[r²SCAN] InGaB2As4 [P1], biaxial ε_∥ = +0.75%, (001) plane: E_strained − E_unstrained = 1.089 meV/atom, ⟨σ_∥⟩ (tension positive) = 1.209 GPa
[revM06] rock-salt SnSe [Fm-3m], +2.25% biaxial strain in the (111) plane: E_strained − E_unstrained = 3.625 meV/atom, ⟨σ_∥⟩ (tension positive) = 1.400 GPa
[PBEsol] In2Al4As5Sb [P3m1], +1% biaxial strain in the (0001) plane, other dimensions held: conduction-band effective mass = 0.06 m_0
[rev-vdW-DF2] PbGe6Se3Te4 [R3m]: calculated minimum direct band gap = 0.600 eV
[PBEsol] Fe3S4 [C2/m]: heat of formation = -0.6 eV per atom
[HSE06] stannite Cu2CdSiTe4 [I-42m], biaxial ε_∥ = -2.4%, (110) plane: calculated minimum direct band gap = 1.180 eV, hole effective mass (harmonic mean over directions) = 0.251 m_0, E_strained − E_unstrained = 9.544 meV/atom, ⟨σ_∥⟩ (tension positive) = -2.337 GPa
[r²SCAN+rVV10] C15 CaRh2: calculated bandgap = 0.0 eV [measured: band gap 0 eV (C15, a metal, no gap)]
[LDA] CO2 [P42/mnm], initialized in the P41212 phase (remark: doubtful: it includes the strain energy of another functional's geometry): heat of formation = -1.4 eV per atom
[LDA] CsTlTcFCl5 [P42mc]: calculated bandgap = 0.0 eV
[HSEsol] ordered TiSe1.5Te0.5 [P-6m2]: calculated bandgap = 0.0 eV
[PBEsol] YAl3B2N6 [P3m1], pressure: 10 GPa: calculated bandgap = 1.6 eV
[LDA] Hf5S2Se6Te2 [P3m1], biaxial ε_∥ = +1.2%, (0001) plane: near-Fermi-level density of states (DOS, window half-width ≈ 0.4 eV) = 0.217 states/eV per atom
[PBEsol] BaSrY2O5 [P-1], +1.5% biaxial strain in (001), no Poisson relaxation: E_strained − E_unstrained = 5.143 meV/atom, ⟨σ_∥⟩ (tension positive) = 3.409 GPa
[PBEsol] sulvanite Cu3NbS4 [P-43m]: conduction-band effective mass = 1.20 m_0
[r²SCAN] Cd2Mg3S3Se2 [Imm2], biaxial ε_∥ = -0.8%, (010) plane: hole effective mass (harmonic mean over directions) = 0.553 m_0, E_strained − E_unstrained = 0.956 meV/atom, ⟨σ_∥⟩ (tension positive) = -0.696 GPa
[HISS] Co2Rh4Ni5 [P-1]: net spin moment = 1.2 μ_B/atom
[HSE06] PdLi4 [Immm]: calculated bandgap = 0.0 eV
[r²SCAN] HfAlS2 [R-3m] (remark: doubtful): ⟨v_F⟩ = 5.855 10⁵ m/s
[optPBE-vdW] PtLi5 [C2/m]: volume = 16 Å³/atom
[SevenNet-l3i5 (machine-learned potential)] MgBe2Zn2S5 [R3m]: shear modulus (VRH average) = 30.30 GPa, polycrystalline Young's modulus (Hill) = 80.31 GPa, C11 = 121.5 GPa, C12 = 54.09 GPa, C13 = 46.39 GPa, C33 = 154.5 GPa
[PET-OMat-S (machine-learned potential)] Hf5In2N3 [R-3m]: wavenumber of the lowest-lying optical phonon at the Brillouin zone centre (negative if imaginary) = 42.74 cm^-1
[PBEsol] Ag2CaCl4 [C2/m]: B_0 = 23 GPa
[r²SCAN] ordered Zr0.5Ti0.5O2 [P2/c], biaxial ε_∥ = -2%, (010) plane: lattice parameter a = 4.809 Å, length of lattice vector b = 5.312 Å, unit-cell parameter c = 4.951 Å, volumetric mass density = 5.377 g cm⁻³, average nearest-neighbor distance ⟨d_NN⟩ = 1.911 Å, shortest O nearest-neighbour distance = 1.841 Å [measured: unstrained Zr0.5Ti0.5O2 (orthorhombic, Pbcn): density 5.06 g/cm³]
[SevenNet-0 (machine-learned potential)] Ti3GeO [Pm-3m]: volume = 13 Å³/atom